Calculated properties

* Cu diffusion along the coincidence interface of Ru(0001) with two sheets of graphene, matched at 13:16 surface cells, rotated by 13.9°, graphene strained by -1% and -1%: RPBE+D4 (remark: the same calculation in r2SCAN missed its lab check; an idealized interface; its electronic state is unsure; its dispersion energy is unsure) migration barrier of the pair of substitutional Cu and a vacancy on Ru sites (along [2-1-10]) 1.71 eV, migration barrier of the pair of substitutional Cu and a vacancy on Ru sites (along [01-10]) 1.71 eV